| crystal | space group | method | result | observed |
|---|---|---|---|---|
| ZrSSe | P3m1, trigonal | optB88-vdW | average volume per atom 24.3 Å³/atom | - |
| L12 FeNi3 | Pm-3m | r2SCAN | elastic tensor component C12 167.7 GPa; elastic tensor component C44 142.3 GPa; largest single-site spin moment (m_max) 3.163 Bohr magnetons; Hill-averaged Poisson ratio 0.288; polycrystalline longitudinal elastic wave velocity v_l 6.280 km s⁻¹; transverse acoustic velocity v_T in polycrystalline form 3.425 km s⁻¹ | C12 = 148 GPa (298 K), C44 = 124 GPa (298 K), ordered moment = 2.99 μB (Cu3Au type, for Fe, ordered state) |
| NbO2F | Amm2 | PBEsol | average volume per atom 14.9 Å³/atom | - |
| HfVCSi | R3m, rhombohedral | revTPSS | net magnetic moment μ 0.14 μB per atom | - |